bare Ru(0001), inhibitor layer of phenylphosphonic acid (bound by PhPO3H2 → PC6H6O3* + ½ H2), 1.57 nm² cell by rev-vdW-DF2//r2SCAN+rVV10 (remark: r2SCAN+rVV10 missed its lab check on layers' densities and losses) → reaction energy per added molecule (from 0 to 0.6 per nm²) -3.95 eV, reaction energy per added molecule (from 0.6 to 1.3 per nm²) -3.84 eV, reaction energy per added molecule (from 1.3 to 1.9 per nm²) -3.79 eV, reaction energy per added molecule (from 1.9 to 2.5 per nm²) -0.92 eV
indium zinc oxide (amorphous, 2 In per 1 Zn), O atom (neighbours In at 2.10 Å (which has 6 O), In at 2.10 Å (6 O), Zn at 2.14 Å (5 O), In at 2.18 Å (4 O); 2.84 Å from the defect) at an O vacancy holding one H (charge 0; as H on metal; the missing O was bonded to 2 In and 1 Zn; nearest metals In at 2.0 Å, In at 2.0 Å, Zn at 3.0 Å, Zn at 3.3 Å and In at 3.7 Å) by HSE06 on r2SCAN geometries (remark: a learned potential made the glass; it may ionize in a larger cell; this form is never the stable one in HSE06) → net s spin on the atom (in its PAW sphere) 0.009 electrons, net p spin on the atom (in its PAW sphere) 0.066 electrons
neutral complex [Ag(C6H4N3)(H2O)] in water, linear, singlet, ligand bound by 1 ring N; ligand, in any protonation state: benzotriazole by ωB97M-V/SMD//B3LYP-D4 with no outer waters → HOMO energy -8.427 eV, LUMO energy (may be a diffuse state) 0.553 eV, continuum solvation energy -119.6 kJ/mol, dipole moment 15.17 D
bixbyite In2O3 in Ia-3, interstitial H next to interstitial O, charge 0, spin 1/2, about C1 symmetry, nucleus: O with 2 In at 2.13 to 2.18 Å and 1 O at 2.42 Å, part of the defect and with the most spin by HSE06 hybrid DFT (remark: this charge is never the stable one) → net p spin on the atom (in its PAW sphere) 0.647 electrons
a 4-atom Ta cluster on hydroxylated α-Al2O3(0001), with 15.3 bridging OH per nm², unreacted with the surface by r2SCAN+rVV10 (remark: this method missed its lab check; rests on an intact structure that is metastable against reacting with the surface; the flat form isn't level) → energy of the heaped or upright form less the flat-lying form -0.60 eV
monoclinic Hf0.5Zr0.5O2, space group P21/c, doped with manganese (6.25% of cation sites) and containing 3.12% compensating oxygen vacancies, stress-free, one quasi-random Hf15Zr15Mn2O62 cell by DFT-LDA (remark: not checked against measurements) → energy relative to the polar Pca21 phase -40.9 meV per formula unit
a-InGaZnO4 at a low density of 5.24 g/cm³, O atom (bonded to 2 Ga and 1 Zn; 2.84 Å from the defect) at an O vacancy holding one H (charge -1; as H on metal; the missing O was bonded to 2 In and 1 Ga; nearest metals Ga at 1.8 Å, In at 2.2 Å, In at 2.5 Å, Ga at 3.2 Å and In at 3.5 Å) by r2SCAN meta-GGA (remark: not checked against measurements; a learned potential made the glass; metals trap two of the electrons, and in HSE06 such forms are almost never as stable as charge +1; includes a lasting rearrangement of the glass; without the cell's charged background, about 0.2 eV higher per unit of positive charge; with the core hole its sign may differ) → initial-state O 1s binding-energy shift (relative to its element's mean in the defect-free film) 0.08 eV, initial-state O 1s binding-energy shift (relative to the same atom without the defect) 0.15 eV
bare W(100) surface, one impact of a neutral 8 eV He atom, incident along the normal, on a line that passes 1.65 Å from W at the top and 1.80 Å from W at the top, slab at 0 K, at the moment of the greatest force on the projectile by r2SCAN meta-GGA (remark: not checked against measurements; one trajectory, not a mean) → potential energy (relative to the slab at rest and the projectile far away) 7.50 eV